C hopping along Si⁰-Ge(for Si¹⁺)-O at a Si(110)/SiO2 interface, model D (entry 35: Si-Si 2.38 Å, Si-O-Si 140°) was studied in HSE06, where its defect formation energy E_form, taking the atom in crystalline silicon as the reference equals 0.924 eV and its migration barrier E_m equals 2.43 eV.